First-principles data

TiTa [No. 65], (100) slab, 9.7 Å film | PBEsol | density of states within about 0.2 eV of the Fermi level 1.537 states/eV per atom
orthorhombic NiGe [No. 62] | PBE | density of states within about 0.2 eV of the Fermi level 0.290 states/eV per atom
TiSi2-type TiGe₂, (100) slab, 5.0 Å film | rev-vdW-DF2 | density of states within about 0.2 eV of the Fermi level 0.748 states/eV per atom
YCu [Pm-3m], (110) surface, 14.5 Å film | PBE | density of states within about 0.2 eV of the Fermi level 0.765 states/eV per atom
ordered PtGe₀.₅Si₀.₅, (100)-cut slab, about 7 Å thick (on the ordered crystal's own axes), with Ti for the outermost Ge | r2SCAN+SOC | density of states within about 0.2 eV of the Fermi level 0.378 states/eV per atom
TiMo [No. 65], (010) slab, 21.0 Å film | r2SCAN | density of states within about 0.2 eV of the Fermi level 1.110 states/eV per atom
RuCoGeSi [No. 4], (100) slab, 9.2 Å film | r2SCAN | density of states within about 0.2 eV of the Fermi level 0.490 states/eV per atom | spin polarisation near the Fermi level -2.58 % | largest spin moment on one atom 0.726 μB
PtPdSi₂ [No. 31] | RPBE | density of states within about 0.2 eV of the Fermi level 0.230 states/eV per atom